* α-Al2O3 (R-3c), Ir on Al's site, net spin 2 μB at charge -2 and 1 μB at charge -3: DD-r2SCAN (remark: one charge is never the lowest (negative U); the spin is unsure; one vibration describes it poorly; from an extrapolated curve; such barriers missed their lab check, and real ones can be far lower) Marcus capture barrier (electron capture at charge -2) 0.10 eV
* AlN, complex of Y replacing Al and the Al vacancy, net spin 3 μB at charge 0 and 2 μB at charge -1: HISS (remark: the spin is unsure; such barriers missed their lab check, and real ones can be far lower) Marcus capture barrier (hole capture at charge -1) 0.80 eV
* Si, complex of the vacancy and a F interstitial, net spin 1 μB at charge 0 and 2 μB at charge -1: DD-r2SCAN (remark: a lower electronic state was found; the spin is unsure; other motions may carry the capture; such barriers missed their lab check, and real ones can be far lower) Marcus capture barrier (hole capture at charge -1) 0.74 eV
* alpha-quartz SiO2 (P3221), interstitial Ir, net spin 2 μB at charge +1 and 1 μB at charge 0, in a metastable form at charge +1: DD-r2SCAN (remark: the carrier changes its orbital on the way; such barriers missed their lab check, and real ones can be far lower) Marcus capture barrier (electron capture at charge +1) 0.71 eV, Marcus capture barrier (hole capture at charge 0) 2.08 eV